DFT results

compound & case & functional & remark & shortest O-W bond length between adsorbate and surface [angstrom] \\
\hline
acetylacetone (enol) adsorbed on bare tetragonal W2N(001), of the β-Mo2N type & coverage 0.68 per nm², intact & rev-vdW-DF2 & the surface is metastable, as it has a lower form & 2.06 \\